Simulation summary

Within DFT-r2SCAN, PtCuAgO₄ (space group C2/m) (temperature: 300 K) is found to have a 100 × F_cubic/F_harmonic at classical thermal displacements of 15, a percent of heat-carrying phonon scattering due to four-phonon processes of 6 and a percentage of lattice thermal conductivity from wave-like tunnelling of 5. Al₃InP₄ (space group P-43m) (temperature: 600 K) was studied in DFT-r2SCAN, where its 100 × F_cubic/F_harmonic at classical thermal displacements equals 22, its percent of heat-carrying phonon scattering due to four-phonon processes equals 12 and its percentage of lattice thermal conductivity from wave-like tunnelling equals 2. MoBaSbO₆ (space group P312) (temperature: 300 K) was studied in r2SCAN+U, where its 100 × F_cubic/F_harmonic at classical thermal displacements equals 15, its percent of heat-carrying phonon scattering due to four-phonon processes equals 7 and its percentage of lattice thermal conductivity from wave-like tunnelling equals 8. Within DFT-r2SCAN, alpha-W₂La₂O₉ (temperature: 600 K) is found to have a 100 × F_cubic/F_harmonic at classical thermal displacements of 20, a percent of heat-carrying phonon scattering due to four-phonon processes of 17 and a percentage of lattice thermal conductivity from wave-like tunnelling of 52. La2OSeF2 (space group R-3m) (at 300 K) was studied in DFT-r2SCAN, where its 100 × F_cubic/F_harmonic at classical thermal displacements equals 15, its percent of heat-carrying phonon scattering due to four-phonon processes equals 7 and its percentage of lattice thermal conductivity from wave-like tunnelling equals 8. PdMg₂F₈ (space group C2/m) (temperature: 600 K) was studied in DFT-r2SCAN, where its 100 × F_cubic/F_harmonic at classical thermal displacements equals 23, its percent of heat-carrying phonon scattering due to four-phonon processes equals 23 and its percentage of lattice thermal conductivity from wave-like tunnelling equals 20. Within r2SCAN+rVV10, MnZn₃Te₄ (space group P-43m) (temperature: 600 K) is found to have a 100 × F_cubic/F_harmonic at classical thermal displacements of 30, a percent of heat-carrying phonon scattering due to four-phonon processes of 36 and a percentage of lattice thermal conductivity from wave-like tunnelling of 3. copper niobate (space group P-1) (temperature: 600 K) was studied in DFT-r2SCAN, where its 100 × F_cubic/F_harmonic at classical thermal displacements equals 21, its percent of heat-carrying phonon scattering due to four-phonon processes equals 13 and its percentage of lattice thermal conductivity from wave-like tunnelling equals 14. tetracalcium aluminoferrite (space group Ima2) (temperature: 300 K) was studied in r2SCAN+U, where its 100 × F_cubic/F_harmonic at classical thermal displacements equals 15, its percent of heat-carrying phonon scattering due to four-phonon processes equals 13 and its percentage of lattice thermal conductivity from wave-like tunnelling equals 29. Within r2SCAN+U, TiCr₂O₄ (space group I4₁/amd) (temperature: 300 K) is found to have a 100 × F_cubic/F_harmonic at classical thermal displacements of 17, a percent of heat-carrying phonon scattering due to four-phonon processes of 23 and a percentage of lattice thermal conductivity from wave-like tunnelling of 7. Within DFT-r2SCAN, MnCa₆N₅ (space group P6₃/mcm) (temperature: 300 K) is found to have a 100 × F_cubic/F_harmonic at classical thermal displacements of 16, a percent of heat-carrying phonon scattering due to four-phonon processes of 9 and a percentage of lattice thermal conductivity from wave-like tunnelling of 9. RuRhF₆ (space group R-3) (temperature: 300 K) was studied in DFT-r2SCAN, where its 100 × F_cubic/F_harmonic at classical thermal displacements equals 17, its percent of heat-carrying phonon scattering due to four-phonon processes equals 9 and its percentage of lattice thermal conductivity from wave-like tunnelling equals 2. CdTbRbTe₃ (space group Cmcm) (temperature: 300 K) was studied in r2SCAN+rVV10, where its 100 × F_cubic/F_harmonic at classical thermal displacements equals 22, its percent of heat-carrying phonon scattering due to four-phonon processes equals 15 and its percentage of lattice thermal conductivity from wave-like tunnelling equals 8. Within r2SCAN+rVV10, VBa₂Se₄ (space group P2₁/m) (temperature: 600 K) is found to have a 100 × F_cubic/F_harmonic at classical thermal displacements of 29, a percent of heat-carrying phonon scattering due to four-phonon processes of 16 and a percentage of lattice thermal conductivity from wave-like tunnelling of 25. Within DFT-r2SCAN, KNaMg2Si4O10F2 (space group C2/m) (at 600 K) is found to have a 100 × F_cubic/F_harmonic at classical thermal displacements of 20, a percent of heat-carrying phonon scattering due to four-phonon processes of 25 and a percentage of lattice thermal conductivity from wave-like tunnelling of 25. Within DFT-r2SCAN, Ca₂SrS₃ (space group Immm) (temperature: 300 K) is found to have a 100 × F_cubic/F_harmonic at classical thermal displacements of 17, a percent of heat-carrying phonon scattering due to four-phonon processes of 11 and a percentage of lattice thermal conductivity from wave-like tunnelling of 2. Within DFT-r2SCAN, Y3AlVS7 (space group P63) (at 300 K) is found to have a 100 × F_cubic/F_harmonic at classical thermal displacements of 17, a percent of heat-carrying phonon scattering due to four-phonon processes of 4 and a percentage of lattice thermal conductivity from wave-like tunnelling of 11. Within DFT-r2SCAN, TiLi₂Cs₂O₄ (space group P-1) (temperature: 300 K) is found to have a 100 × F_cubic/F_harmonic at classical thermal displacements of 19, a percent of heat-carrying phonon scattering due to four-phonon processes of 16 and a percentage of lattice thermal conductivity from wave-like tunnelling of 28. InLaCa₂Se₄ (space group P2/m) (temperature: 600 K) was studied in r2SCAN+rVV10 (remark: These force constants put the top of the spectrum at 230 cm⁻¹, where frozen waves give 243, so the fit is doubtful), where its 100 × F_cubic/F_harmonic at classical thermal displacements equals 30, its percent of heat-carrying phonon scattering due to four-phonon processes equals 19 and its percentage of lattice thermal conductivity from wave-like tunnelling equals 20. Within DFT-r2SCAN, magnesium bismuthate (space group P4₂/mnm) (temperature: 600 K) is found to have a 100 × F_cubic/F_harmonic at classical thermal displacements of 22, a percent of heat-carrying phonon scattering due to four-phonon processes of 9 and a percentage of lattice thermal conductivity from wave-like tunnelling of 6. orthorhombic perovskite neodymium cobaltite (temperature: 300 K) was studied in r2SCAN+U, where its 100 × F_cubic/F_harmonic at classical thermal displacements equals 15, its percent of heat-carrying phonon scattering due to four-phonon processes equals 7 and its percentage of lattice thermal conductivity from wave-like tunnelling equals 6. Within DFT-r2SCAN, IrLaO₃ (space group Pnma) (temperature: 300 K) is found to have a 100 × F_cubic/F_harmonic at classical thermal displacements of 18, a percent of heat-carrying phonon scattering due to four-phonon processes of 6 and a percentage of lattice thermal conductivity from wave-like tunnelling of 5. Within DFT-r2SCAN, 4H-AlN (space group P63mc) (at 300 K) is found to have a 100 × F_cubic/F_harmonic at classical thermal displacements of 12, a percent of heat-carrying phonon scattering due to four-phonon processes of 2 and a percentage of lattice thermal conductivity from wave-like tunnelling of 0.00. Within DFT-r2SCAN, tristrontium magnesium disilicate (space group C2/c) (temperature: 300 K) is found to have a 100 × F_cubic/F_harmonic at classical thermal displacements of 14, a percent of heat-carrying phonon scattering due to four-phonon processes of 15 and a percentage of lattice thermal conductivity from wave-like tunnelling of 30. Within DFT-r2SCAN, Ti₄ON₃ (space group Pm-3m) (temperature: 600 K) is found to have a 100 × F_cubic/F_harmonic at classical thermal displacements of 19, a percent of heat-carrying phonon scattering due to four-phonon processes of 40 and a percentage of lattice thermal conductivity from wave-like tunnelling of 2. Within r2SCAN+U, MoPO₄F (space group C2/m) (temperature: 300 K) is found to have a 100 × F_cubic/F_harmonic at classical thermal displacements of 14, a percent of heat-carrying phonon scattering due to four-phonon processes of 20 and a percentage of lattice thermal conductivity from wave-like tunnelling of 7. Within DFT-r2SCAN, barium bromate (space group C2/c) (temperature: 300 K) is found to have a 100 × F_cubic/F_harmonic at classical thermal displacements of 16, a percent of heat-carrying phonon scattering due to four-phonon processes of 16 and a percentage of lattice thermal conductivity from wave-like tunnelling of 19. ZnCd₂Hg₂Te₅ (space group I-4m2) (temperature: 300 K) was studied in r2SCAN+rVV10, where its 100 × F_cubic/F_harmonic at classical thermal displacements equals 25, its percent of heat-carrying phonon scattering due to four-phonon processes equals 37 and its percentage of lattice thermal conductivity from wave-like tunnelling equals 14. Within DFT-r2SCAN, CaAu₂S₄O₁₆ (space group C2/m) (temperature: 300 K) is found to have a 100 × F_cubic/F_harmonic at classical thermal displacements of 12, a percent of heat-carrying phonon scattering due to four-phonon processes of 14 and a percentage of lattice thermal conductivity from wave-like tunnelling of 10. Within DFT-r2SCAN, Ga₂CaP₂ (space group P6₃/mmc) (temperature: 600 K) is found to have a 100 × F_cubic/F_harmonic at classical thermal displacements of 25, a percent of heat-carrying phonon scattering due to four-phonon processes of 9 and a percentage of lattice thermal conductivity from wave-like tunnelling of 6. Ca7Mg2N6 (space group C2/m) (at 300 K) was studied in DFT-r2SCAN, where its 100 × F_cubic/F_harmonic at classical thermal displacements equals 15, its percent of heat-carrying phonon scattering due to four-phonon processes equals 24 and its percentage of lattice thermal conductivity from wave-like tunnelling equals 32. Within DFT-r2SCAN, gadolinium borate (space group C2/c) (temperature: 600 K) is found to have a 100 × F_cubic/F_harmonic at classical thermal displacements of 17, a percent of heat-carrying phonon scattering due to four-phonon processes of 7 and a percentage of lattice thermal conductivity from wave-like tunnelling of 15.